Task: estimate the r²SCAN0 result for a neutral Cl vacancy in Ca2NiTe4O10Cl2 in P-1 (38-atom cell).
Answer: computed largest gap near E$_F$ 2.391 eV, computed E$_{gap}$ (HOMO-LUMO) 2.391 eV, total spin moment per cell 3 Bohr magnetons and maximum site-projected spin moment 1.761 Bohr magnetons